Within DFT (r2SCAN), CsH2PO4 in P21/m (-1.5% uniaxial strain along [001]) is found to have a longest P bond length in the first coordination shell of 1.581 Å and a mean transverse strain ε_trans of 0.448 %.

Within DFT (r2SCAN), ordered Ta0.5Nb0.5As0.5P0.5 in Cm (+2.4% strain applied along the [010] axis) is found to have a longest P bond length in the first coordination shell of 2.576 Å and a mean transverse strain ε_trans of -0.813 %.